DFT results

formula; system; method; remark; result
bare W(110); "(cyclopentadienyl)tris(dimethylamido)hafnium adsorbed on a full inhibitor layer of iodoethane (bound by EtI → C2H4* + I* + ½ H2; 2.7 per nm²), 1.48 nm² cell"; transition-state theory on r2SCAN+rVV10; "not checked against measurements; with estimated vibrations"; "Arrhenius activation energy E_a,des for desorption of the intact molecule, T = 250 °C 0.66 eV; log10 A (s⁻¹), molecular desorption, 250 °C 19.1; decadic logarithm of the molecular desorption rate constant in s⁻¹ at 150 °C 11.3; decadic logarithm of the molecular desorption rate constant in s⁻¹ at 250 °C 12.8"
amorphous Si3N4 with 4.3 NH2 and 4.3 NH per nm²; "MoCl5 adsorbed on a full inhibitor layer of benzenethiol (bound by PhSH + NH2* → C6H5S* + NH3; 3.4 per nm²), less one molecule per cell,, 1.16 nm² cell"; transition-state theory on optB88-vdW//r2SCAN+rVV10; "not checked against measurements; one patch of a glass that a learned potential made; the slab has a lower form; with estimated vibrations"; "Arrhenius activation energy E_a,des for desorption of the intact molecule, T = 400 °C 1.35 eV; decadic logarithm of the molecular desorption rate constant in s⁻¹ at 250 °C 6.0; decadic logarithm of the molecular desorption rate constant in s⁻¹ at 400 °C 9.0; decadic logarithm of the molecular desorption rate constant in s⁻¹ at 550 °C 10.8"